DFT results

- CdHgZn2Te2Se2 (space group P1, triclinic): MACE-MPA-0 (machine-learned potential) lowest Γ-point phonon frequency excluding acoustic modes (imaginary reported as negative) 34.04 cm-1